Simulation summary

amorphous In-Ga oxide (In:Ga = 1:5), O atom (neighbours Ga at 1.83 Å (which has 5 O), Ga at 1.89 Å (4 O), Ga at 1.99 Å (6 O)), defect-free, quenched sample 2, 1 eV broadening, energy scale calibrated to ZnO's measured peak; r2SCAN with a full core hole (remark: not checked against measurements; a learned potential made the glass); O K-edge σ_abs at peak 1 of 3: 1.32 Mb; O K-edge absorption cross section at the 2nd of 3 peaks: 0.78 Mb; O K-edge NEXAFS cross section at the 3rd of 3 maxima: 0.45 Mb
amorphous In-Ga-Zn oxide (In:Ga:Zn = 1:3:6), Zn atom (bonded to 4 O; 3.48 Å from the defect) at interstitial H (charge -1; as H on metal; nearest metals Zn at 1.6 Å, Zn at 1.7 Å, Zn at 2.9 Å, Zn at 3.1 Å and Zn at 3.2 Å); r²SCAN (remark: such values missed their lab check; a learned potential made the glass; usually not the lowest form at this charge; includes a lasting rearrangement of the glass); C_Q (e²qQ/h) of ⁶⁷Zn: 12.0 MHz; asymmetry parameter η of the electric field gradient tensor: 0.89